Calculated properties

compound & symmetry & system & functional & calculated band-gap energy [eV] \\
\hline
Ta$_{2}$SrBa$_{3}$O$_{9}$ & P$\bar{3}$m1, trigonal & under biaxial strain of +1.6% in the (11$\bar{2}$0) plane & AM05 & 3.41 \\
MgKSb & P4/nmm, tetragonal & - & HSE06@PBE & 1.95 \\
Sn$_{3}$GeSi$_{2}$N$_{8}$ & Pm, monoclinic & under 2 GPa & r2SCAN & 1.75 \\
Cd$_{2}$SiGeAs$_{4}$ & I$\bar{4}$, tetragonal & - & r2SCAN & 0.56 \\